a free-standing (010) film of 6 cation layers cut from polar orthorhombic (Pca21) Hf0.5Zr0.5O2, polar axis c, Hf and Zr in alternate planes, with 2 × (O added as a peroxide) on each face per 27 Å² cell
functional: r2SCAN+rVV10
remark: not checked against measurements; the k-mesh can miss a band edge
bulk-based electron affinity of the surface with the higher vacuum level: 4.79 eV
bulk-referenced electron affinity (lower-vacuum-level side): 3.62 eV